First-principles data

Within r2SCAN, CaYPtCu (space group Amm2) is found to have a mean Bader basin volume V_Bader of Ca of 14.3 Å³, a mean Bader basin volume V_Bader of Y of 17.3 Å³, a mean Bader basin volume V_Bader of Pt of 32.8 Å³ and a mean Bader basin volume V_Bader of Cu of 25.4 Å³.
FeBAs2O6 (space group C2/c) was studied in r2SCAN+U+rVV10, where its conduction-band effective mass equals 19.00 m_0.
Within HSE06, Ca2MnAlS5 (space group Cmc2_1) is found to have a calculated band gap of 0.71 eV.
Within r2SCAN+rVV10, Na4HgI4 (space group I4/m) is found to have a magnitude of CQ(I) of 44.1 MHz and a maximum iodine nuclear quadrupole resonance (NQR) frequency of 13.2 MHz.
CaCo2Si3 (space group Cmcm) was studied in r2SCAN, where its mean Bader effective charge QB of Ca equals 1.34 e, its mean Bader effective charge QB of Co equals -0.70 e and its mean Bader effective charge QB of Si equals 0.02 e.
Within r2SCAN, Sr2Pd6AsTe (space group Pmmn) is found to have a ρ × λ (worst axis) of 39.6 ×10⁻¹⁶ Ω m².
NdHoH2Cl4 (space group P-6m2) was studied in r2SCAN+rVV10, where its formation enthalpy equals -2.10 eV per atom.
Within r2SCAN, Ag5SeF2 (space group Cm) is found to have a ρ × λ (worst axis) of 66.5 ×10⁻¹⁶ Ω m².